First-principles data

At the PET-OMat-S (machine-learned potential) level, MgHfN2 in I41/amd shows a formation enthalpy of -1.53 eV per atom.
At the rMS-RPBEl level, trigonal Al3BN2Sb2 in P3m1, #156 shows a formation enthalpy of -0.23 eV per atom.